{"formula": "interfacial In in the coincidence cell of Cu(111) on Ta-terminated trigonal Ta₂N(0001)", "case": "energetically preferred site, 0.72 nm² of interface per solute atom, 13:9 surface cells matched at 13.9°, mismatch strain of -1.2% and -1.2% taken up by Ta₂N", "xc": "r2SCAN", "remark": "an idealized interface, with no sites tried inside the Ta2N", "minimum In-Cu distance from the solute [angstrom]": 2.61, "q_Bader of the In solute [e]": 0.40, "Voronoi volume VV of solute In [Å³]": 13.0}
{"formula": "Cu Σ5 (001) twist GB (fcc) with In", "case": "site of lowest segregation energy, one solute atom per 0.64 nm²", "xc": "r2SCAN", "minimum In-Cu distance from the solute [angstrom]": 2.68, "q_Bader of the In solute [e]": 0.44, "Voronoi volume VV of solute In [Å³]": 14.2}
{"formula": "In at the coincidence interface of Cu(111) with bcc Ta(110)", "case": "most stable site, one solute atom per 0.78 nm², matched at 14:10 surface cells, rotated by 10.2°, Ta strained by 3.1% and -2.7%", "xc": "r2SCAN", "remark": "an idealized interface, with no sites tried inside the Ta", "minimum In-Cu distance from the solute [angstrom]": 2.58, "minimum In-Ta distance from the solute [angstrom]": 2.80, "q_Bader of the In solute [e]": 0.11, "Voronoi volume VV of solute In [Å³]": 14.5}